Computed values

PBEsol+DMFT at 600 K with a fixed double counting, paramagnetic gives Ni<sub>3</sub>Zn<sub>4</sub> [No. 176] a DMFT gap in the paramagnetic phase of 0.0 eV, a m*/m<sub>DFT</sub> from DMFT of 1.37, a DMFT Sommerfeld coefficient per mole of formula units of 9.6 mJ/(mol K²), a max. local √⟨m_z²⟩ (DMFT) of 0.92 μ_B and a largest dynamically screened local magnetic moment along a single axis in the paramagnetic phase (DMFT) of 0.10 μ_B.
r2SCAN predicts that MnAlB [No. 12] has a shear modulus G of 133 GPa and a Young's modulus of elasticity of 305 GPa.